Calculated properties

Within GGA-PBEsol, BeCdSe2 (#31) is found to have a calculated band gap of 1.39 eV.

Within GGA-PBEsol, Mg3Cd2ZnS6 (#115) (remark: without LO-TO splitting) is found to have a maximum zone-center phonon frequency (no LO-TO splitting) of 394 cm-1.